Within r2SCAN+rVV10, Ba₂SnSb₂ [Cmc2₁] is found to have a pressure derivative of the band gap of -24.5 meV/GPa, a calculated V(dE_g/dV) of 0.77 eV, a calculated hydrostatic deformation potential of the lowest direct gap (dE/d ln V) of -0.69 eV and a bulk modulus under hydrostatic loading of 31.4 GPa.

SrInAlTe₄ [P4/nbm] was studied in r2SCAN+rVV10, where its pressure derivative of the band gap equals -23.6 meV/GPa, its calculated V(dE_g/dV) equals 0.63 eV, its calculated hydrostatic deformation potential of the lowest direct gap (dE/d ln V) equals 0.22 eV and its bulk modulus under hydrostatic loading equals 26.5 GPa.